Cd6S5Se [Cm] by B3LYP => calculated energy gap 2.0 eV
ScMnRh2 [Fm-3m], (110) surface, 6.5 Å film by HSE06 => DOS near EF (about ±0.2 eV) 0.382 states/eV per atom, near-EF spin polarization -15.47 %, maximum site-projected spin moment 4.426 Bohr magnetons
CsGaH4 [Pnma], (100) surface, 9.9 Å film by HISS+SOC (remark: doubtful: the cells may differ in a second way, such as a distortion that only some of them made, so their differences needn't come from the stated change) => calculated minimum direct band gap 6.289 eV
Zr3C [R-3m], (11-20) surface, 4.9 Å film by LDA (remark: doubtful: it includes the strain energy of another functional's geometry) => surface formation energy 2.3 J m-2
FrNa2Li2CuP2 [C2/m] by PET-MAD-S 1.6 (machine-learned potential) => formation energy per atom -0.5 eV atom⁻¹
NbRuAu [Cmcm], neutral Au-on-Nb antisite, 36-atom cell by PBEsol => DOS near EF (about ±0.4 eV) 0.539 states/eV per atom
CdZn3Se2Te2 [Pmm2], neutral Zn vacancy (next to 4 Se), 32-atom cell, from the pure elements by PBEsol => formation energy 2.7 eV
VWPd4 (101) [P4/mmm], 10.6 Å film by r2SCAN+rVV10 (remark: doubtful: the run may have ended in a false, metastable or unconverged electronic or spin state) => near-EF spin polarization 19.89 %, maximum site-projected spin moment 1.887 Bohr magnetons